Calculated properties

- ScAlN2 (C2/m, no. 12), ε_[001] = -3%, uniaxial: GW (G₀W₀@PBE) theoretical band gap 1.72 eV